Computed values

1. cobalt interstitial in amorphous Hf₂Si₂O₅N₂, defect charge +2, energetically preferred site of each cell, arithmetic mean over cells: r2SCAN (remark: a learned potential made the glass) Bader charge of Co 1.30 e, net spin moment 3 μB
2. extra Co atom in PSG with P:Si = 1:8, defect charge +3, energetically preferred site of each cell, arithmetic mean over cells: r2SCAN (remark: the glass is a bond-switching model; charge or spin leaves the guest in some cells; an electronic state is unsure) Bader charge of Co 1.64 e, net spin moment 3.5 μB
3. SiO₂(101) (α-cristobalite, single SiOH: 4.9 nm⁻²), Co atom (in CoHS; bonded to S, and to 2 O of the surface) of the adsorbed product of the step O-Co(C5H5)* + H2S → O-Co(SH)* + CpH (earlier: CoCp2 binds at O-H and loses Cp as CpH), θ = 0.61 nm⁻²: r²SCAN on r²SCAN+rVV10 geometries (remark: the product may have lower forms; less sure, as electrons probably drifted into a level that the hole pulls down) Bader charge of Co (with the core hole, counting its charge) 1.03 e, local spin moment of Co (with the core hole) 1.50 μB, adsorbate's gain of Bader electrons with the core hole (which overstates the charge transfer) 0.57
4. bare Co(0001), surface Co atom (bonded to 9 Co, and to 2 C of the adsorbate; 0.2 Å above the adsorbate-free surface's top heavy atom) beside the adsorbed product of the step ZnEt* → Zn* + Et* (earlier: ZnEt2 dissociates at its bond to Et), coverage 1.19 per nm²: r²SCAN on r²SCAN+rVV10 geometries (remark: the product may have lower forms) Bader charge of Co (ground state) 0.15 e, Bader charge of Co (with the core hole, counting its charge) 0.03 e, local spin moment of Co (ground state) 1.80 μB, local spin moment of Co (with the core hole) 0.46 μB
5. Ge (space group Fd-3m), interstitial Co at the intrinsic stacking fault on (111), charge +1: r2SCAN Bader charge of Co (on the lowest site in the fault) 0.20 e, distance from Co to its nearest atom (on the lowest site in the fault) 2.316 Å, Bader charge of Co (far from the fault) 0.37 e, distance from Co to its nearest atom (far from the fault) 2.521 Å
6. cobalt interstitial in amorphous LaAlO₃, charge state q = 0, arithmetic mean over cells: r2SCAN (remark: a learned potential made the glass) Bader charge of Co (at the start of migration) 0.22 e, net spin moment (at the start of migration) 1 μB, distance from Co to its nearest atom (at the start of migration) 1.85 Å, strain energy of the glass (at the start of migration) 0.65 eV
7. tantalum metal (space group Im3̄m), cobalt on the tantalum sublattice at the γus configuration for (110) slip by 1/2[11̄1]: r2SCAN Bader charge of Co (on the site nearest the fault plane) -0.92 e, distance from Co to its nearest atom (on the site nearest the fault plane) 2.646 Å, Bader charge of Co (far from the fault) -0.82 e, distance from Co to its nearest atom (far from the fault) 2.784 Å, relaxation volume (far from the fault) -6.9 Å³
8. NiSi2 (space group Fm-3m), Co migration by the vacancy mechanism, starting from Co on Si's site and a vacancy of Si, whose lowest pair has Co moved to Ni's site: r2SCAN Bader charge of Co (at the transition state) 0.23 e, magnetic moment of Co (at the transition state) 1.70 μB, relaxation volume (at the transition state) -10.2 Å³, shortest Co-Ni distance (at the transition state) 2.41 Å, shortest Co-Si distance (at the transition state) 2.45 Å
9. pristine RuAl(110), Co atom (bonded to 4 C and Co, and to Ru and Al of the surface) of intact adsorbed dicobalt hexacarbonyl tert-butylacetylene, θ = 1.00 nm⁻²: r²SCAN on r²SCAN+rVV10 geometries (remark: partly dissociated, with a bond stretched by over 18%; at best metastable, as a reacted form is lower) Bader charge of Co (ground state) 0.38 e, Bader charge of Co (with the core hole, counting its charge) 0.28 e, adsorbate's gain of Bader electrons with the core hole (which overstates the charge transfer) 0.94
10. cobalt interstitial in amorphous Nb₂O₅, defect charge +3, energetically preferred site of each cell, arithmetic mean over cells: r2SCAN (remark: a learned potential made the glass) Bader charge of Co 1.60 e, net spin moment 2 μB
11. TaN (space group P-62m), Co migration by the vacancy mechanism, on Ta's site, paired with a vacancy of Ta: r2SCAN Bader charge of Co (at the transition state) 0.50 e, magnetic moment of Co (at the transition state) 1.64 μB, relaxation volume (at the transition state) 2.5 Å³, shortest Co-N distance (at the transition state) 1.94 Å